trigonal La2Pd6B(0001) (P-3m1), 10.6 Å slab / HSE06 / electron work function 3.64 eV
cubic MgScAu2(110) (Fm-3m), 9.3 Å slab / HSE12s / electron work function 3.77 eV
hexagonal ScTaN2(11-20) (P6_3/mmc), 7.6 Å slab / r2SCAN / electron work function 3.56 eV
cubic CaMgAgGa(110) (F-43m), 9.8 Å slab / LDA / electron work function 3.27 eV